Calculated properties

Formula, Symmetry, Method, Result
La3NiBi, Pnma, r2SCAN+rVV10, Bader partial charge averaged over La sites 1.15 e; Bader partial charge averaged over Ni sites -1.78 e; Bader partial charge averaged over Bi sites -1.67 e
Y2Pt3Al5, Cmc21, DFT (r2SCAN), Bader partial charge averaged over Y sites 1.68 e; Bader partial charge averaged over Pt sites -3.62 e; Bader partial charge averaged over Al sites 1.50 e
ScPu2Br6, C2/m, r2SCAN+rVV10, Bader partial charge averaged over Sc sites 1.68 e; Bader partial charge averaged over Pu sites 1.31 e; Bader partial charge averaged over Br sites -0.72 e
Li2CuBr4, C2/m, r2SCAN+U, Bader partial charge averaged over Li sites 0.91 e; Bader partial charge averaged over Cu sites 0.83 e; Bader partial charge averaged over Br sites -0.66 e
Tl2BaThSe4, P2/m, r2SCAN+rVV10, Bader partial charge averaged over Tl sites 0.56 e; Bader partial charge averaged over Ba sites 1.42 e; Bader partial charge averaged over Th sites 2.22 e; Bader partial charge averaged over Se sites -1.19 e
BaSr2RhIn, P4/mmm, DFT (r2SCAN), Bader partial charge averaged over Ba sites 0.71 e; Bader partial charge averaged over Sr sites 1.08 e; Bader partial charge averaged over Rh sites -1.76 e; Bader partial charge averaged over In sites -0.92 e
CsNa2BS3, Pmmn, r2SCAN+rVV10, Bader partial charge averaged over Cs sites 0.81 e; Bader partial charge averaged over Na sites 0.85 e; Bader partial charge averaged over B sites 1.74 e; Bader partial charge averaged over S sites -1.42 e
Rb6ZrF12, R-3, DFT (r2SCAN), Bader partial charge averaged over Rb sites 0.91 e; Bader partial charge averaged over Zr sites 2.87 e; Bader partial charge averaged over F sites -0.70 e
Mg4ZrZn5, P4/mmm, DFT (r2SCAN), Bader partial charge averaged over Mg sites 1.54 e; Bader partial charge averaged over Zr sites 1.04 e; Bader partial charge averaged over Zn sites -1.44 e
LiBaP, P-6m2, r2SCAN+rVV10, Bader partial charge averaged over Li sites 0.85 e; Bader partial charge averaged over Ba sites 1.26 e; Bader partial charge averaged over P sites -2.11 e
Rb3Ca(AsO4)2, C2/m, DFT (r2SCAN), Bader partial charge averaged over Rb sites 0.87 e; Bader partial charge averaged over Ca sites 1.66 e; Bader partial charge averaged over As sites 2.78 e; Bader partial charge averaged over O sites -1.23 e
BaAs2, Pc, r2SCAN+rVV10, Bader partial charge averaged over Ba sites 1.35 e; Bader partial charge averaged over As sites -0.67 e
YAu3Ga, Pnma, DFT (r2SCAN), Bader partial charge averaged over Y sites 1.84 e; Bader partial charge averaged over Au sites -0.75 e; Bader partial charge averaged over Ga sites 0.42 e
LiCe2NiS5, Cmc21, DFT (r2SCAN), Bader partial charge averaged over Li sites 0.90 e; Bader partial charge averaged over Ce sites 1.94 e; Bader partial charge averaged over Ni sites 0.73 e; Bader partial charge averaged over S sites -1.10 e
EuSc2O4, Fd-3m, DFT (r2SCAN), Bader partial charge averaged over Eu sites 1.58 e; Bader partial charge averaged over Sc sites 2.07 e; Bader partial charge averaged over O sites -1.43 e
CaSn2P2, P63/mmc, r2SCAN+rVV10, Bader partial charge averaged over Ca sites 1.42 e; Bader partial charge averaged over Sn sites 0.67 e; Bader partial charge averaged over P sites -1.38 e